Computed values

Crystal & Space group & Theory & Average volume per atom [Å3/atom] \\
\hline
CsCO2F & P2_1/m & DFT (r2SCAN) & 22 \\
Cu2PtRh & C2/m & DFT (r2SCAN) & 13 \\
Pd2MgSc & P4/mmm & DFT (r2SCAN) & 17 \\
C8H13ClN4O3 & C2 & r²SCAN+rVV10 & 9 \\
Na4Tb3YSe8 & R-3m & r²SCAN+rVV10 & 25 \\
Ag2Pt & P-3m1 & DFT (r2SCAN) & 16 \\
C10H18N2O7Zn & P-1 & r²SCAN+rVV10 & 9 \\
V3Cr & Immm & DFT (r2SCAN) & 13 \\